Calculated properties

Formula	Space group	System	Functional	Result
SrAg2S2	I41/amd	+0.75% uniaxial strain along [100]	r²SCAN	calculated minimum direct band gap 2.477 eV
Pb3SSeTe	Imm2	keeping the Sn3SSeTe lattice	r²SCAN	calculated minimum direct band gap 0.345 eV
O2BrF	Cc	-	r2SCAN+D3(BJ)	calculated minimum direct band gap 3.028 eV
Ca4Cu4TeSSe4	P-1	-	WC	calculated minimum direct band gap 0.877 eV
BeZn3Se2Te2	Pmm2	-	HSE06	calculated minimum direct band gap 2.413 eV
BaSrIn4O8	P1	-	HSE06	calculated minimum direct band gap 2.743 eV
Hf2RuPdBi2	I-42d	-	HSE03	calculated minimum direct band gap 0.542 eV
LiAg2SbSe4	P-42m	-	AM05	calculated minimum direct band gap 0.509 eV
Al4CO4	Cmc21	+6.75% shear deformation between [010] and [100]	evGW0@r2SCAN	calculated minimum direct band gap 6.363 eV; median ħω of optical transitions 12.02 eV
PbHg5S6	P3m1	-	HSE06	calculated minimum direct band gap 0.802 eV
Cs2NaCoC6N6	Fm-3m	ε_biax = +3.6% in the (001) plane, all other strains zero	WC	calculated minimum direct band gap 4.194 eV
In3AlSbP2As	Ima2	-2% biaxial strain in the (001) plane	HSE06	calculated minimum direct band gap 0.708 eV; strain energy 6.413 meV per atom; mean biaxial stress (tension positive) -1.974 GPa
YNbSe4	C2/c	+2.25% biaxial strain in the (100) plane	r²SCAN	calculated minimum direct band gap 0.584 eV
CH3N3O2S	P-1	+1% uniaxial strain along [001]	LDA	calculated minimum direct band gap 4.305 eV
Ba2CaSn2O7	I4/mmm	at 10 gigapascals	WC	calculated minimum direct band gap 3.231 eV
Ti3Pt3Ge2Si	Imm2	(001) biaxial strain, ε = +0.8%	WC	calculated minimum direct band gap 1.060 eV